First-principles data

## ordered Al0.5Ga0.5VO4 (space group C2/m)
r2SCAN+D3(BJ)-ATM results
remark: doubtful
CBM effective mass: 5.26 mₑ

## BaGa4Zn3 (space group P4/mmm)
HSE06 results
formation enthalpy: -0.2 eV atom⁻¹

## ordered Ti0.25Zr0.75O2 (space group I-42m)
r2SCANh results
computed smallest direct gap: 4.907 eV

## MgTiPtCu (space group F-43m)
PET-OMat-S (machine-learned potential) results
volume per atom: 15 Å³ per atom

## Cs2SI2Cl2Br2 (space group Fmmm)
HLE17 results
computed bandgap energy: 1.4 eV

## RbK2TeH (space group P4/mmm)
PBEsol results
volume per atom: 31 Å³ per atom

## Nb4CN3 (space group P-3m1)
PET-OMat-S (machine-learned potential) results
formation enthalpy: -0.9 eV atom⁻¹

## Ba2PbSnSe3S (space group Pm)
DD-r2SCANH results
computed bandgap energy: 2.1 eV

## Sn2PtS6 (space group P-31m)
r2SCAN+rVV10 results
remark: doubtful
direction-averaged hole mass m_h (harmonic mean): 1.348 mₑ

## ordered Ta0.5Nb1.5Ni (space group Amm2), (100) biaxial strain, ε_∥ = -2.4%, ε_⊥ = 0
vdW-DF2 results
computed bandgap energy: 0.0 eV

## AgAu (space group P4/nmm)
PBEsol results
volumetric mass density: 15.06 g/cc
average nearest-neighbor distance ⟨d_NN⟩: 2.859 Å
lattice parameter a: 2.893 Å
c-axis lattice parameter: 8.032 Å
average nearest-neighbor distance at the 12-coordinate Au site: 2.880 Å

## Rb2LiScF6 (space group Fm-3m)
HSE06 results
computed bandgap energy: 9.4 eV

## W3Si4 (space group I4/mmm), under +3.38% shear between [110] and [001]
PBEsol results
DOS within ~0.2 eV of E_F: 0.168 states/eV per atom
E(ε) − E(0): 10.86 meV atom⁻¹
shear stress σ_s: 7.536 GPa

## ordered In0.5Ga0.5P0.25As0.75 (space group P3m1), under 6 GPa
PET-MAD-S 1.6 (machine-learned potential) results
remark: without LO-TO splitting
highest optical phonon frequency at Γ: 356 cm⁻¹

## Sc3GaN (space group Pm-3m)
PBEsol results
isotropically averaged Drude plasma energy: 3.099 eV
direction-averaged ρλ: 19.26 10⁻¹⁶ Ω m²
Poisson's ratio (Voigt–Reuss–Hill average): 0.190
v_L (polycrystal): 7.417 km/s
S-wave velocity of the polycrystalline material: 4.589 km/s
elastic-constant Debye temperature T_D: 594.3 K

## ZrSeS4 (space group P2/m)
r2SCAN+D3(BJ) results
average nearest-neighbor distance at the 6-coordinate Se site: 2.512 Å